First-principles data

Formula	System	Theory	Remark	⁷Li isotropic hyperfine coupling constant [MHz]	Lithium-7 axial hyperfine parameter (A∥ − a_iso)/2 [MHz]	⁷Li quadrupole coupling constant (QCC) [MHz]	Asymmetry parameter η	∫(ρ↑ − ρ↓) dV over the atom's Voronoi cell [electrons]	Atomic p spin population ρ_p (PAW sphere) [electrons]
wurtzite gallium(III) nitride	Fe_Ga–Li_Ga pair, charge -1, spin 3, about Cs symmetry, nucleus: Li with 3 N at 1.96 to 2.00 Å, part of the defect, 3.21 Å from the atom with the most spin	DFT-HSE06	a state with opposed spins is lower; not HSE06's ground state	-0.06	-0.67	-0.35	0.10	0.034	0.003